DFT results

crystal  system  method  remark  result
otherwise H-covered Si(110)  band of the wag of SiH2 bonded to two Si (one mode per cell) at the reacting site after the step Si2H6(g) → Si2H5* + H* (at two bonded surface atoms (bare Si and bare Si)), 1.3 nm² cell  rev-vdW-DF2  not checked against measurements; the product may have lower forms  surface-normal component of the infrared intensity per cell 61 km/mol
OH-terminated α-cristobalite SiO2(101) with 4.9 single Si-OH groups per nm²  band of the bend of OH bonded to Si (mixed with the motion of the slab's own bonds; Si-O stretch of OH bonded to Si; 4 modes per cell) at the reacting site before the step O-H* + HfCp(NMe2)3 → O-Hf(C5H5)(NMe2)2* + HNMe2, computational cell 1.6 nm² in area  DFT-PBEsol  not checked against measurements; rough, from few k-points  IR intensity per cell summed over both in-plane directions 330 km/mol